monoclinic hafnia [#14], (Ta_Hf–H_i) defect complex, charge 0, atom: O with 1 Ta at 1.97 Å and 2 Hf at 2.09 to 2.18 Å, 2.0 Å from the defect by PBEsol ΔSCF on r2SCAN geometries (remark: such values missed their lab check) => ΔEB(O 1s) relative to the same site in the perfect lattice 0.33 eV, O 1s BE shift referenced to the mean over O sites in the pristine host 0.09 eV